Calculated properties

Cs₂KInBr₄ (P2/m) / PET-OMAD-S (machine-learned potential) / Voigt–Reuss–Hill shear modulus 6.48 GPa / Hill-averaged Young's modulus 17.15 GPa / VRH Poisson's ratio 0.322 / longitudinal sound speed in the polycrystalline material 2.543 km s⁻¹ / aggregate shear-wave velocity V_S 1.302 km s⁻¹ / elastic-constant Debye temperature T_D 126.8 K
SrCa₂Al₂As₄ (C2/m) / PET-OMat-S (machine-learned potential) / Voigt–Reuss–Hill shear modulus 23.08 GPa / Hill-averaged Young's modulus 56.83 GPa / VRH Poisson's ratio 0.231 / longitudinal sound speed in the polycrystalline material 4.302 km s⁻¹ / aggregate shear-wave velocity V_S 2.544 km s⁻¹ / elastic-constant Debye temperature T_D 279.7 K
Li₄Sr₃Sn₂N₆ (C2/m) / SevenNet-0 (machine-learned potential) (remark: doubtful: the cell is unstable against strain in DFT) / Voigt–Reuss–Hill shear modulus 26.86 GPa / Hill-averaged Young's modulus 71.41 GPa / VRH Poisson's ratio 0.329 / longitudinal sound speed in the polycrystalline material 4.804 km s⁻¹ / aggregate shear-wave velocity V_S 2.424 km s⁻¹ / elastic-constant Debye temperature T_D 329.4 K
Hg₆S₂Te₃Se (P1) / PBEsol / Voigt–Reuss–Hill shear modulus 13.97 GPa / Hill-averaged Young's modulus 38.21 GPa / maximum phonon frequency at Γ (simulation cell) 255.3 1/cm / enthalpy of mixing ΔH_mix from the Cmc21 end members Hg₃SSe₂ and Hg₃STe₂ 2.925 meV/atom / VRH Poisson's ratio 0.367 / longitudinal sound speed in the polycrystalline material 2.903 km s⁻¹
RbCsGaF₅ (Pmmm) / PET-MAD-S 1.6 (machine-learned potential) / Voigt–Reuss–Hill shear modulus 15.67 GPa / Hill-averaged Young's modulus 39.73 GPa / VRH Poisson's ratio 0.268 / longitudinal sound speed in the polycrystalline material 3.514 km s⁻¹ / aggregate shear-wave velocity V_S 1.980 km s⁻¹ / elastic-constant Debye temperature T_D 242.0 K
TaTi₃Ge₂ (I4mm) / PET-OMAD-S (machine-learned potential) / Voigt–Reuss–Hill shear modulus 54.85 GPa / Hill-averaged Young's modulus 146.1 GPa / elastic modulus C11 177.6 GPa / elastic modulus C12 143.7 GPa / elastic modulus C13 98.46 GPa / elastic modulus C33 275.0 GPa
ZrRh₂Pd (P4/mmm) / PET-OMAD-S (machine-learned potential) / Voigt–Reuss–Hill shear modulus 98.49 GPa / Hill-averaged Young's modulus 254.3 GPa / elastic modulus C11 296.6 GPa / elastic modulus C12 155.2 GPa / elastic modulus C13 156.6 GPa / elastic modulus C33 294.1 GPa
Cd₅MgS₄Te₂ (P3m1) / PET-OMat-S (machine-learned potential) / Voigt–Reuss–Hill shear modulus 16.03 GPa / Hill-averaged Young's modulus 43.01 GPa / elastic modulus C11 65.51 GPa / elastic modulus C12 35.56 GPa / elastic modulus C13 32.55 GPa / elastic modulus C33 73.95 GPa
HfVB₄ (Pmma), SL with (m, n) = (2, 2) / PET-OMat-S (machine-learned potential) / Voigt–Reuss–Hill shear modulus 221.6 GPa / Hill-averaged Young's modulus 517.8 GPa / VRH Poisson's ratio 0.168 / longitudinal sound speed in the polycrystalline material 8.137 km s⁻¹ / aggregate shear-wave velocity V_S 5.139 km s⁻¹ / elastic-constant Debye temperature T_D 809.6 K
ordered Sn₀.₁Ge₀.₂Si₀.₇ (R3m) / PBEsol / Voigt–Reuss–Hill shear modulus 47.37 GPa / Hill-averaged Young's modulus 118.5 GPa / elastic modulus C11 144.9 GPa / elastic modulus C12 52.27 GPa / elastic modulus C13 38.51 GPa / elastic modulus C33 165.6 GPa
Ta₂Cu (I4/mcm) / PET-OMat-S (machine-learned potential) / Voigt–Reuss–Hill shear modulus 76.26 GPa / Hill-averaged Young's modulus 202.6 GPa / elastic modulus C11 297.1 GPa / elastic modulus C12 166.0 GPa / elastic modulus C13 135.2 GPa / elastic modulus C33 301.1 GPa
CdCN₂ (cadmium cyanamide) (R3̄m) / PET-OMAD-S (machine-learned potential) / Voigt–Reuss–Hill shear modulus 21.48 GPa / Hill-averaged Young's modulus 59.82 GPa / VRH Poisson's ratio 0.392 / longitudinal sound speed in the polycrystalline material 4.999 km s⁻¹ / aggregate shear-wave velocity V_S 2.105 km s⁻¹ / elastic-constant Debye temperature T_D 301.0 K